Calculated properties

| Formula | Space group | Case | Method | Remark | Result |
|---|---|---|---|---|---|
| zinc-blende BP | F-43m | -3.6% uniaxial strain along [001], other dimensions held | PBEsol | - | strain energy E_s 16.59 meV per atom; applied uniaxial stress (σ > 0 for tension) -12.91 GPa |
| CaCd2ZnSe4 | R3m | - | LDA | - | harmonic average of the effective mass of holes over crystal directions 0.420 m0 |
| Ag₂LuGaSe₄ | No. 82 | - | HSE06 | - | volume per atom 27.5 A^3/atom |
| ZnTi₅ | No. 187 | - | PBEsol | - | bulk modulus B_0 112 GPa |
| RaSr₂Se₃ | No. 164 | +2% biaxial strain in (112̄0), no Poisson relaxation | r2SCAN | - | average nearest-neighbor distance ⟨d_NN⟩ 3.234 Å; minimum first-shell coordination distance d_min of Se 3.202 Å; largest Se–ligand distance in the first coordination shell 3.415 Å |
| rubidium cadmium chloride (RbCdCl₃) | No. 194 | (101̄0)-plane biaxial strain: +1.5% | PBEsol | without LO-TO splitting | top zone-centre optical mode 254 cm-1 |
| Ag₂ZnSiO₄ | No. 7 | +3% biaxial strain in (001), no Poisson relaxation | HSE06 | without LO-TO splitting | top zone-centre optical mode 891 cm-1 |
| SrMg2PtCd | I4mm | - | PET-OMat-S (machine-learned potential) | - | lowest zone-center optical phonon frequency (negative if imaginary) 64.32 cm-1 |
| rock-salt calcium telluride | No. 225 | (001)-plane biaxial strain: -2.4% | GW (G0W0@PBE) | - | calculated E_g (direct) 3.791 eV |
| SrAgSn | No. 44 | - | PET-OMAD-S (machine-learned potential) | - | Hill-averaged shear modulus G_H 26.67 GPa; E_VRH 67.12 GPa; Poisson's ratio ν_H in the Hill approximation 0.258; longitudinal sound speed in the polycrystalline material 3.509 km s⁻¹; transverse wave speed c_T in a polycrystalline solid 2.003 km s⁻¹; θ_D from the mean sound velocity 223.2 K |
| Zr₂RuAl₃ | No. 166 | - | LDA | - | volume per atom 16.4 A^3/atom |
| MgAcGeBr | No. 166 | - | rVV10 | - | volume per atom 31.1 A^3/atom |
| PtAgCu2 | P4mm | on the lattice of NiAgCu2 | vdW-DF2 | doubtful: it relaxed to a cell whose proportions differ from the given one's by over 8% | D(E) averaged from about 0.2 eV below to about 0.2 eV above E_F 0.304 states/eV per atom; average band velocity magnitude at E_F 8.297 10⁵ m/s |
| Sc₃GaO | No. 47 | - | PBEsol | - | D(E) averaged from about 0.2 eV below to about 0.2 eV above E_F 0.541 states/eV per atom; Hill-averaged shear modulus G_H 42.25 GPa; E_VRH 111.0 GPa; direction-averaged ω_p 3.358 eV; ρ_0λ averaged over transport directions 16.59 10⁻¹⁶ Ω m²; relative total energy (Pm3̄m phase taken as zero) 100.4 meV per atom |
| IrRh3Cu | Cm | - | LDA (VWN) | - | calculated bandgap 0.00 eV |
| InAlAsSb | No. 17 | - | PET-MAD-S 1.6 (machine-learned potential) | without LO-TO splitting | top zone-centre optical mode 330 cm-1 |